Computed values

| Formula | Symmetry | Case | Theory | Work function [eV] |
|---|---|---|---|---|
| BaAuSn | P63/mmc | (11-20) surface, 9.4 Å film | MS-PBEl | 3.36 |